First-principles data

| Formula | Functional | Remark | ΔE of reaction with adsorbates at infinite separation [eV] |
|---|---|---|---|
| Mo(cyclo-CCHCHCHCH)* → Mo* + cyclo-CCHCHCHCH* on Mo(321) | r²SCAN+rVV10//rev-vdW-DF2 | this method puts whole depositions too far uphill | 0.08 |